First-principles data

| Compound | System | Functional | Remark | Work function of the uncoated surface [eV] |
|---|---|---|---|---|
| unfunctionalized TiC(100) | ordered monolayer of the thiol C6H6S (R-SH → RS* + ½ H2, R = phenyl), 3.57 molecules/nm², 1 per cell | optB88-vdW on rev-vdW-DF2 geometries | not checked against measurements; noisy by about 0.05 eV | 4.70 |
| bare Al(111) | ordered monolayer of the sulfonic acid C4H10O3S (R-SO3H → RSO3* + ½ H2, R = butyl), 4.15 molecules per nm², 2 per cell | rev-vdW-DF2 | not checked against measurements | 4.23 |
| bare Ir(111) substrate | ordered monolayer of the phosphonic acid C11H26NO3P (R-PO(OH)2 → RPO3H* + ½ H2, R = 11-aminoundecyl), 5.24 molecules/nm², 1 per cell | r2SCAN+rVV10 on rev-vdW-DF2 geometries | not checked against measurements | 5.64 |
| bare Cu(100) substrate | ordered monolayer of the phosphonic acid C11H26NO3P (R-PO(OH)2 → RPO3H* + ½ H2, R = 11-aminoundecyl), 3.94 molecules/nm², 1 per cell | optB88-vdW on rev-vdW-DF2 geometries | not checked against measurements; noisy by about 0.05 eV | 4.87 |
| bare Pt(111) substrate | ordered monolayer of the phosphonic acid C6H7O3P (R-PO(OH)2 → RPO3H* + ½ H2, R = phenyl), 5 molecules/nm², 2 per cell | rev-vdW-DF2 | not checked against measurements | 5.97 |
| bare Ag(111) substrate | ordered monolayer of the thiol C11H25NS (R-SH → RS* + ½ H2, R = 11-aminoundecyl), 3.97 molecules/nm², 2 per cell | optB88-vdW on rev-vdW-DF2 geometries | not checked against measurements; noisy by about 0.05 eV | 4.81 |
| bare Au(111) substrate | ordered monolayer of the phosphonic acid C6H7O3P (R-PO(OH)2 → RPO3* + H2, R = phenyl), 3.92 molecules/nm², 2 per cell | optB88-vdW on rev-vdW-DF2 geometries | not checked against measurements; noisy by about 0.05 eV; without the herringbone reconstruction | 5.51 |